1. KRh2P2 [I4/mmm]: r²SCAN mean K Bader volume 20.4 Å^3, mean Rh Bader volume 17.5 Å^3, mean P Bader volume 22.4 Å^3
2. Sr2BeGe2O7 [P-421m]: r²SCAN mean Sr Bader volume 16.8 Å^3, mean Be Bader volume 1.4 Å^3, mean Ge Bader volume 8.1 Å^3, mean O Bader volume 15.6 Å^3
3. Ba$_2$AsS$_3$Cl [Pnma]: r2SCAN+rVV10 mean Ba Bader volume 26.5 Å^3, mean As Bader volume 20.4 Å^3, mean S Bader volume 29.2 Å^3, mean Cl Bader volume 33.4 Å^3
4. Ni$_2$Na$_2$B$_{12}$O$_{21}$ [C2/c]: r2SCAN+U mean Na Bader volume 9.2 Å^3, mean Ni Bader volume 9.2 Å^3, mean B Bader volume 1.4 Å^3, mean O Bader volume 14.0 Å^3
5. CoBa$_2$B$_6$O$_{12}$ [R$\bar{3}$]: r2SCAN+U mean Ba Bader volume 23.5 Å^3, mean Co Bader volume 9.6 Å^3, mean B Bader volume 1.5 Å^3, mean O Bader volume 14.6 Å^3
6. C$_4$H$_6$ClLiO$_6$ [P$\bar{1}$]: r2SCAN+rVV10 mean Li Bader volume 3.1 Å^3, mean H Bader volume 6.2 Å^3, mean C Bader volume 7.5 Å^3, mean O Bader volume 16.7 Å^3, mean Cl Bader volume 5.3 Å^3
7. In$_7$Mg$_{12}$Ca$_2$ [P$\bar{3}$]: r²SCAN mean Ca Bader volume 16.0 Å^3, mean Mg Bader volume 9.1 Å^3, mean In Bader volume 51.7 Å^3
8. C$_{12}$H$_8$F$_6$O$_3$ [P$\bar{1}$]: r2SCAN+rVV10 mean C Bader volume 8.0 Å^3, mean H Bader volume 5.4 Å^3, mean O Bader volume 14.0 Å^3, mean F Bader volume 15.0 Å^3
9. GaIr$_2$SrGe [P4/nmm]: r²SCAN mean Sr Bader volume 16.9 Å^3, mean Ir Bader volume 23.7 Å^3, mean Ga Bader volume 14.2 Å^3, mean Ge Bader volume 15.2 Å^3
10. Sn$_4$GaIn$_{10}$ [I4/m]: r²SCAN mean In Bader volume 29.6 Å^3, mean Ga Bader volume 22.9 Å^3, mean Sn Bader volume 31.4 Å^3
11. U$_2$Se$_3$S [C2/m]: r2SCAN+rVV10 mean U Bader volume 20.3 Å^3, mean Se Bader volume 33.8 Å^3, mean S Bader volume 24.5 Å^3
12. MoNaFr$_2$F$_6$ [Fm$\bar{3}$m]: r2SCAN+U mean Fr Bader volume 34.6 Å^3, mean Na Bader volume 8.8 Å^3, mean Mo Bader volume 12.4 Å^3, mean F Bader volume 15.1 Å^3